{"compound": "CdI2-type CoO₂", "method": "r2SCAN+U+rVV10", "bulk modulus B_0 [GPa]": 78}
{"compound": "CaY3Se4", "space_group": "I4/mmm", "method": "r²SCAN", "bare Drude plasma energy [eV]": 4.92, "smallest eigenvalue of the unscreened plasma frequency tensor [eV]": 3.17, "first (lowest) plasmon energy [eV]": 2.34, "photon-energy span of the clear window above the plasmon [eV]": 0.00, "plasmonic quality factor −ε_1/ε_2 at 633 nm": 2.1, "solar energy absorption of an opaque layer [%]": 37}